Calculated properties

According to r2SCAN+rVV10, SiMe3Cl adsorbed on fluorinated wurtzite ZnO(0001), with 5.6 bridging F per nm² (adsorbed as the whole molecule, 0.92 per square nanometre) (remark: the slab has an unscreened polarization field; at best metastable, as a reacted form is lower in r2SCAN+rVV10; a bond of the surface opens) has a minimum Cl-Zn distance between adsorbate Cl and surface Zn of 2.49 Å, a largest Si-Cl bond length change, adsorbed minus free molecule of 0.077 Å and a largest Si-C bond length change, adsorbed minus free molecule of -0.013 Å.